Simulation summary

RPBE//r²SCAN+rVV10 predicts that the reaction Ge2H6(g) + Cl* → GeH3* + GeH3Cl(g) (exchange with a surface group; the two bonds swap partners) at a surface Si atom on Cl-covered Si(110) (1.25 nm² cell) (remark: not checked against measurements; includes the strain of a crowded layer) has an adsorption energy before reaction (negative if bound) of 0.20 eV and an energy of the separated products relative to the separated reactants of 0.38 eV.
DFT-r2SCAN predicts that fluorine replacing oxygen paired with an oxygen vacancy defect (F$_{\mathrm{O}}$–Vac$_{\mathrm{O}}$) in alpha-Al$_{2}$O$_{3}$ (in its lowest form at each charge) (remark: the supercell may bias an open shell's anisotropy; not checked against measurements) has a lowest eigenvalue of the elastic dipole tensor in charge state 0 (positive for lattice expansion) of -1.4 eV, an intermediate eigenvalue of the elastic dipole tensor in charge state 0 (positive for lattice expansion) of 3.4 eV and a largest principal value of the elastic dipole tensor in charge state 0 (positive for lattice expansion) of 16.2 eV.
PBEsol + harmonic transition-state theory on rescaled r²SCAN geometries and vibrations gives diffusion of interstitial sulfur in orthorhombic TiSi$_{2}$ (Fddd) (at rest S takes a site of Si and pushes that atom out, with a the shortest axis and c the longest, in the fastest direction, along [001], under 1 bar of S2, as if the solution stayed dilute and no compound formed) (remark: not checked against measurements) a base-10 logarithm of the permeability in atoms per meter per second at 100 °C of -16.5, a base-10 logarithm of the permeability in atoms per meter per second at 400 °C of -1.2 and a base-10 logarithm of the permeability in atoms per meter per second at 800 °C of 5.9.
transition-state theory on optB88-vdW//r²SCAN+rVV10 predicts that (cyclopentadienyl)tris(dimethylamido)hafnium adsorbed on a full inhibitor layer of thiophene (bound by thiophene → C4H4S*; 2.5 per nm²) on Ru(0001) (clean surface) (1.57 nm² cell, gas at 10 Pa) (remark: not checked against measurements; with estimated vibrations) has a log10(equilibrium coverage) of the molecularly adsorbed species at 250 °C, as a fraction of sites and with reactions neglected of -5.4.
HSE06-D3(BJ)//r²SCAN+rVV10 predicts that the ligand transfer Cl* + Zn(C2H5)2 → C2H5* + ZnCl(C2H5), which hands C2H5 to a top Co atom (originally bonded to 5 Cl) on (10$\bar{1}$4) CoCl$_{2}$ surface (1.49 nm² cell) (remark: not checked against measurements) has an adsorption energy before reaction (negative if bound) of -0.78 eV.
r²SCAN with a full core hole predicts that an O atom (neighbours Zn at 1.88 Å (which has 4 O), Zn at 2.01 Å (4 O), Zn at 2.09 Å (4 O), In at 2.20 Å (5 O)) in reduced-density amorphous InGaZnO$_{4}$ (ρ = 5.24 g cm⁻³) (defect-free, quenched sample 3, 1 eV broadening, energy scale calibrated to ZnO's measured peak) (remark: such values missed their lab check; a learned potential made the glass) has an O K-edge absorption threshold (taken at a cross-section of 0.25 Mb) of 531.76 eV, a center of gravity of the O K-edge absorption from 528 to 548 eV of 538.36 eV and an energy position E$_{max}$ of the only O K-edge XAS maximum of 536.2 eV.
rev-vdW-DF2 gives the reaction NiO(EtCp)* → Ni(EtCp)* + O* on Ni(111) (remark: this method puts whole depositions too far uphill) a ΔE of reaction with adsorbates at infinite separation of -0.17 eV.
DFT-r2SCAN predicts that an O atom (bonded to 2 In and 1 Ga at 1.82 to 2.11 Å) in amorphous In-Ga mixed oxide with a molar In-to-Ga ratio of 1:1 (defect-free, quenched sample 3) (remark: such values missed their lab check; a learned potential made the glass) has a C_Q(¹⁷O) of 5.76 MHz and an EFG tensor asymmetry of 0.06.
r²SCAN+rVV10//rev-vdW-DF2 gives dissociation of adsorbed CH$_{2}$OH into CHOH* and H* on Si-terminated NbSi$_{2}$(10$\bar{1}$2) (remark: the same calculation in rev-vdW-DF2 missed its lab check) a forward barrier E$_{a}$,fwd, referenced to the adsorbed reactant of 1.11 eV.
rev-vdW-DF2 gives an ordered monolayer of the carboxylic acid C13H26O2 (R-COOH → RCOO* + H*, R = dodecyl, H* on a surface anion) on pristine ($\bar{1}$11) facet of monoclinic-phase HfO$_{2}$ (2.29 molecules per nm², 1 per cell) a gauche defect count of the molecular tails of 0 per cell, a mean count of surface attachment bonds of 2 per molecule and a mean O_ads–Hf_surf bond length of 2.20 angstrom.
transition-state theory on r²SCAN+rVV10 predicts that the reaction H(g) + H* → H2(g) (abstraction by a radical) at a surface N adatom on H-covered 2×2 GaN(0001) with adsorbed N adatoms (1.05 nm² cell) (remark: this method missed its lab check on barriers) has a base-10 logarithm of the per-site rate (s⁻¹, per free site) of barrier crossing from the gas at 1 Torr and 700 °C of 4.5, a base-10 logarithm of the per-site rate (s⁻¹, per free site) of barrier crossing from the gas at 1 Torr and 900 °C of 4.7 and a base-10 logarithm of the per-site rate (s⁻¹, per free site) of barrier crossing from the gas at 1 Torr and 1100 °C of 4.9.
DFT-PBEsol gives wurtzite AlN containing 33.3 at.% scandium relative to total cations ((0001) film at +3% biaxial strain, one quasi-random Al32Sc16N48 cell, single domain) (remark: not checked against measurements) a piezoelectric stress constant e31 of -0.83 C/m², a piezoelectric stress constant e15 of -0.08 C/m² and a thin-film piezoelectric stress constant e31,f (clamped) of -5.98 C/m².
r²SCAN + harmonic transition-state theory predicts that O vacancy in the vicinity of the a-In$_{3}$GaZn$_{2}$O$_{8}$/a-Al$_{2}$O$_{3}$ interface (0.6 Å into the amorphous In3GaZn2O8 from interface 2, total charge +1, reaction: H in the O vacancy → the vacancy + H on a nearby anion) (remark: one path at one site in one model; the products have a lower arrangement; only H's modes are counted; no tunnelling; not checked against measurements) has a k$_{H}$/k$_{D}$ for the reverse reaction at 125 °C of 4.9 and a k$_{H}$/k$_{D}$ for the reverse reaction at 400 °C of 2.6.
PBE0-D3(BJ)//ωB97X-D3(BJ) predicts that the gas-phase ion-pair formation e⁻ + MoO2FCl → MoOFCl⁺ + O⁻ + e⁻ (remark: not checked against measurements) has a thermochemical threshold E$_{th}$(0 K) of 14.00 eV.
r²SCAN ΔSCF on r²SCAN+rVV10 geometries predicts that a Si atom (in SiH3; bonded to 3 H, and to O of the surface) of reacted trisilylamine (split into SiH3 (on O) and H6NSi2 (on Zr)) on bare monoclinic ZrO2(-111) (coverage 0.75 per nm²) (remark: not checked against measurements; other products may be lower) has a Si 2p3/2 core-level shift with respect to gaseous SiH$_{3}$(NSi$_{2}$H$_{6}$) (its Si bound to 3 H and N) of -0.72 eV, an initial-state part of the Si 2p3/2 shift (relative to Si bonded to 3 H and N in gaseous SiH3(NSi2H6)) of 0.39 eV and a final-state (screening) part of the Si 2p3/2 shift (relative to Si bonded to 3 H and N in gaseous SiH3(NSi2H6)) of -1.11 eV.
r²SCAN ΔSCF gives carbon replacing silicon paired with phosphorus replacing silicon (C$_{\mathrm{Si}}$–P$_{\mathrm{Si}}$) in beta-Si$_{3}$N$_{4}$ (P6$_{3}$/m) (charge -3, atom: P with 3 N at 1.53 to 1.72 Å and 1 C at 1.79 Å, part of the defect) (remark: such values missed their lab check, which had only other elements) a ΔE$_{B}$(P 2p) relative to P_Si (q = +1) of -3.75 eV, an initial-state term of ΔE$_{B}$(P 2p) (reference: P on the Si site, defect charge +1) of -3.65 eV and a P 2p XPS shift due to final-state effects (referenced to phosphorus substituting for silicon in the +1 charge state) of -0.10 eV.